NaCoVSe3 (space group P21/m) by DFT-r2SCAN => 3d-projected electron count per Co site in the occupied bands 7.6, centre of gravity of the occupied Co 3d states with respect to the Fermi energy -2.48 eV, 3d-projected electron count per V site in the occupied bands 3.7, centre of gravity of the occupied V 3d states with respect to the Fermi energy -2.03 eV, 4p-projected electron count per Se site in the occupied bands 4.7, centre of gravity of the occupied Se 4p states with respect to the Fermi energy -3.20 eV
HfPPt$_{5}$ (space group P4/mmm) by DFT-r2SCAN => 5d-projected electron count per Hf site in the occupied bands 2.9, centre of gravity of the occupied Hf 5d states with respect to the Fermi energy -4.48 eV, 5d-projected electron count per Pt site in the occupied bands 8.9, centre of gravity of the occupied Pt 5d states with respect to the Fermi energy -4.31 eV, 3p-projected electron count per P site in the occupied bands 3.5, centre of gravity of the occupied P 3p states with respect to the Fermi energy -6.57 eV
NbO$_{5}$RbTi (space group Pnma) by DFT-r2SCAN => 2p-projected electron count per O site in the occupied bands 4.9, normalized first moment of the occupied O 2p projected density of states about the VBM -1.94 eV
PbTe (lead telluride) (space group Pm-3m) by r²SCAN+rVV10 => 6s-projected electron count per Pb site in the occupied bands 2.0, centre of gravity of the occupied Pb 6s states with respect to the Fermi energy -7.85 eV, 6p-projected electron count per Pb site in the occupied bands 1.7, 5s-projected electron count per Te site in the occupied bands 1.8, centre of gravity of the occupied Te 5s states with respect to the Fermi energy -10.58 eV, 5p-projected electron count per Te site in the occupied bands 4.4
Cs3Hg2Br5Cl2 (space group I4/mmm) by r²SCAN+rVV10 => 3p-projected electron count per Cl site in the occupied bands 5.7, normalized first moment of the occupied Cl 3p projected density of states about the VBM -1.93 eV
Pd$_{3}$Ta$_{3}$Te$_{14}$ (space group P2$_{1}$/m) by r²SCAN+rVV10 => 5p-projected electron count per Te site in the occupied bands 4.1, centre of gravity of the occupied Te 5p states with respect to the Fermi energy -3.23 eV
AuLa$_{2}$Pt$_{3}$Si$_{4}$ (space group P-4m2) by DFT-r2SCAN => 5d-projected electron count per La site in the occupied bands 2.3, centre of gravity of the occupied La 5d states with respect to the Fermi energy -2.88 eV, 4f-projected electron count per La site in the occupied bands 0.2, centre of gravity of the occupied La 4f states with respect to the Fermi energy -2.25 eV, 5d-projected electron count per Pt site in the occupied bands 8.9, centre of gravity of the occupied Pt 5d states with respect to the Fermi energy -4.20 eV
CaLaMnRuO6 (space group Pc) by r²SCAN+U => 5d-projected electron count per La site in the occupied bands 1.2, normalized first moment of the occupied La 5d projected density of states about the VBM -4.40 eV, 4f-projected electron count per La site in the occupied bands 0.2, normalized first moment of the occupied La 4f projected density of states about the VBM -3.30 eV, 3d-projected electron count per Mn site in the occupied bands 5.1, normalized first moment of the occupied Mn 3d projected density of states about the VBM -3.20 eV
CrHfKS$_{4}$ (space group P2/m) by DFT-r2SCAN => 3p-projected electron count per K site in the occupied bands 6.0, normalized first moment of the occupied K 3p projected density of states about the VBM -13.66 eV, 3d-projected electron count per Cr site in the occupied bands 4.7, normalized first moment of the occupied Cr 3d projected density of states about the VBM -2.00 eV, 5d-projected electron count per Hf site in the occupied bands 2.6, 3p-projected electron count per S site in the occupied bands 4.8
Br$_{8}$Li$_{2}$NpSn (space group P-1) by r²SCAN+U => 6d-projected electron count per Np site in the occupied bands 2.2, 5f-projected electron count per Np site in the occupied bands 3.8, normalized first moment of the occupied Np 5f projected density of states about the VBM -1.92 eV, 5s-projected electron count per Sn site in the occupied bands 2.0, normalized first moment of the occupied Sn 5s projected density of states about the VBM -4.92 eV, 5p-projected electron count per Sn site in the occupied bands 1.4
Pd3BiSb (space group C2/m) by DFT-r2SCAN => 4d-projected electron count per Pd site in the occupied bands 9.4, centre of gravity of the occupied Pd 4d states with respect to the Fermi energy -3.07 eV, 6s-projected electron count per Bi site in the occupied bands 1.8, centre of gravity of the occupied Bi 6s states with respect to the Fermi energy -10.91 eV, 6p-projected electron count per Bi site in the occupied bands 3.1, centre of gravity of the occupied Bi 6p states with respect to the Fermi energy -3.38 eV
Au$_{6}$Ca$_{2}$Si (space group Fm-3m) by DFT-r2SCAN => 5d-projected electron count per Au site in the occupied bands 9.7, centre of gravity of the occupied Au 5d states with respect to the Fermi energy -4.85 eV, 3p-projected electron count per Si site in the occupied bands 3.2, centre of gravity of the occupied Si 3p states with respect to the Fermi energy -4.59 eV
CuInSn (space group C2/m) by DFT-r2SCAN => 5s-projected electron count per Sn site in the occupied bands 1.6, centre of gravity of the occupied Sn 5s states with respect to the Fermi energy -6.87 eV, 5p-projected electron count per Sn site in the occupied bands 2.6, centre of gravity of the occupied Sn 5p states with respect to the Fermi energy -3.26 eV
NiSbZn (space group F-43m) by DFT-r2SCAN => 5p-projected electron count per Sb site in the occupied bands 4.0, centre of gravity of the occupied Sb 5p states with respect to the Fermi energy -3.83 eV
F$_{6}$InNaW (space group P-31c) by r²SCAN+U => 5s-projected electron count per In site in the occupied bands 1.9, normalized first moment of the occupied In 5s projected density of states about the VBM -1.78 eV, 5p-projected electron count per In site in the occupied bands 0.3, normalized first moment of the occupied In 5p projected density of states about the VBM -5.58 eV, 5d-projected electron count per W site in the occupied bands 3.3, normalized first moment of the occupied W 5d projected density of states about the VBM -4.30 eV
C$_{5}$H$_{8}$O$_{5}$ (space group C2) by r²SCAN+rVV10 => 2p-projected electron count per C site in the occupied bands 2.4, normalized first moment of the occupied C 2p projected density of states about the VBM -5.09 eV, 1s-projected electron count per H site in the occupied bands 0.6, normalized first moment of the occupied H 1s projected density of states about the VBM -5.23 eV, 2p-projected electron count per O site in the occupied bands 4.6, normalized first moment of the occupied O 2p projected density of states about the VBM -3.60 eV
WNi2Rh6 (space group C2/m) by DFT-r2SCAN => 5d-projected electron count per W site in the occupied bands 4.8, centre of gravity of the occupied W 5d states with respect to the Fermi energy -3.52 eV, 3d-projected electron count per Ni site in the occupied bands 8.8, centre of gravity of the occupied Ni 3d states with respect to the Fermi energy -1.93 eV, 4d-projected electron count per Rh site in the occupied bands 8.2, centre of gravity of the occupied Rh 4d states with respect to the Fermi energy -3.10 eV
CaF$_{5}$In (space group C2/c) by DFT-r2SCAN => 5s-projected electron count per In site in the occupied bands 0.4, normalized first moment of the occupied In 5s projected density of states about the VBM -4.09 eV, 5p-projected electron count per In site in the occupied bands 0.5, normalized first moment of the occupied In 5p projected density of states about the VBM -2.29 eV, 2p-projected electron count per F site in the occupied bands 5.7, normalized first moment of the occupied F 2p projected density of states about the VBM -1.19 eV
Ge$_{2}$IrY (space group Immm) by DFT-r2SCAN => 4d-projected electron count per Y site in the occupied bands 2.1, centre of gravity of the occupied Y 4d states with respect to the Fermi energy -2.86 eV, 5d-projected electron count per Ir site in the occupied bands 8.1, centre of gravity of the occupied Ir 5d states with respect to the Fermi energy -3.16 eV, 4s-projected electron count per Ge site in the occupied bands 1.4, centre of gravity of the occupied Ge 4s states with respect to the Fermi energy -9.07 eV
Hf2CuSi (space group P21/m) by DFT-r2SCAN => 5d-projected electron count per Hf site in the occupied bands 3.1, centre of gravity of the occupied Hf 5d states with respect to the Fermi energy -1.95 eV, 3d-projected electron count per Cu site in the occupied bands 9.6, centre of gravity of the occupied Cu 3d states with respect to the Fermi energy -3.80 eV, 3p-projected electron count per Si site in the occupied bands 3.2, centre of gravity of the occupied Si 3p states with respect to the Fermi energy -3.10 eV
Bi$_{2}$GaHf$_{3}$Zr$_{3}$ (space group P-62m) by DFT-r2SCAN => 5d-projected electron count per Hf site in the occupied bands 3.1, centre of gravity of the occupied Hf 5d states with respect to the Fermi energy -1.74 eV, 4d-projected electron count per Zr site in the occupied bands 3.1, centre of gravity of the occupied Zr 4d states with respect to the Fermi energy -1.71 eV, 4s-projected electron count per Ga site in the occupied bands 1.1, centre of gravity of the occupied Ga 4s states with respect to the Fermi energy -6.97 eV
CaPdZn$_{3}$ (space group Cmcm) by DFT-r2SCAN => 4d-projected electron count per Pd site in the occupied bands 9.6, centre of gravity of the occupied Pd 4d states with respect to the Fermi energy -3.11 eV, 3d-projected electron count per Zn site in the occupied bands 10, centre of gravity of the occupied Zn 3d states with respect to the Fermi energy -7.46 eV
HoNiAl$_2$ intermetallic (space group No. 63) by DFT-r2SCAN => 5d-projected electron count per Ho site in the occupied bands 2.2, centre of gravity of the occupied Ho 5d states with respect to the Fermi energy -2.26 eV, 3d-projected electron count per Ni site in the occupied bands 8.9, centre of gravity of the occupied Ni 3d states with respect to the Fermi energy -2.19 eV, 3p-projected electron count per Al site in the occupied bands 2.3, centre of gravity of the occupied Al 3p states with respect to the Fermi energy -2.88 eV
Ta$_{5}$W$_{4}$Zn (space group P4/mmm) by DFT-r2SCAN => 5d-projected electron count per Ta site in the occupied bands 4.1, centre of gravity of the occupied Ta 5d states with respect to the Fermi energy -2.19 eV, 5d-projected electron count per W site in the occupied bands 5.0, centre of gravity of the occupied W 5d states with respect to the Fermi energy -2.09 eV, 3d-projected electron count per Zn site in the occupied bands 9.9, centre of gravity of the occupied Zn 3d states with respect to the Fermi energy -7.30 eV